Calculated properties

GdAu3Al7 [R-3c]
functional: r2SCAN
E_form: -0.55 eV per atom